Computed values

Task: estimate the RPBE on rescaled r²SCAN geometries result for a helium interstitial (Heᵢ) in TiSi [Pnma, orthorhombic] (He partial pressure 1 bar, compound phases not considered) (remark: not checked against measurements).
Answer: log10 of the equilibrium concentration of dissolved He in atoms per host atom at 100 °C -60.0, log10 of the equilibrium concentration of dissolved He in atoms per host atom at 400 °C -36.0 and log10 of the equilibrium concentration of dissolved He in atoms per host atom at 800 °C -24.8

Q: What does r²SCAN+rVV10 on rescaled r²SCAN geometries give for a helium interstitial (Heᵢ) in IrO₂ [P4₂/mnm, tetragonal] (He partial pressure 1 bar, compound phases not considered) (remark: not checked against measurements)?
A: The log10 of the equilibrium concentration of dissolved He in atoms per host atom at 100 °C is -34.2, the log10 of the equilibrium concentration of dissolved He in atoms per host atom at 400 °C is -21.8 and the log10 of the equilibrium concentration of dissolved He in atoms per host atom at 800 °C is -16.0.